Computed values

cadmium zinc selenide (CdZnSe2) (space group Cm) by r²SCAN+rVV10 => DOS effective mass m_d* of the conduction band 0.11 mₑ, effective density of states in the conduction band at 300 K 9.3e+17 cm⁻³, energy separation to the next conduction band 1.41 eV, m_h* 0.64 mₑ, hole density-of-states effective mass 0.96 mₑ, N_v at 300 K 2.4e+19 cm⁻³
copper iron aluminum oxide (CuFeAlO4) (space group P21) by r²SCAN+U => DOS effective mass m_d* of the conduction band 8.5 mₑ, effective density of states in the conduction band at 300 K 6.3e+20 cm⁻³, energy separation to the next conduction band of the same spin 0.00 eV, m_h* 32 mₑ, hole density-of-states effective mass 23 mₑ, N_v at 300 K 2.8e+21 cm⁻³